Computed values

Compound & Case & Method & Remark & Result \\
\hline
beta-gallium(III) oxide & S-on-O substitution, Wyckoff position 4i, 3-fold coordinated by Ga, average bond length 1.91 Å & HSE06 & an unsure finite-size correction; the host's gap may be too narrow & E(6+/2+) - E_VBM 1.34 eV; E_CBM - E(6+/2+) 2.89 eV \\
zinc(II) oxide & Sn-on-Zn substitution, most favourable atomic arrangement for each defect charge & DD-r2SCAN & not checked against measurements & E(2+/+) - E_VBM 2.62 eV; pressure derivative of the (+2/+1) level position above the valence-band maximum 5 meV/GPa; ∂(E_CBM − ε(+2/+1))/∂P 11 meV/GPa \\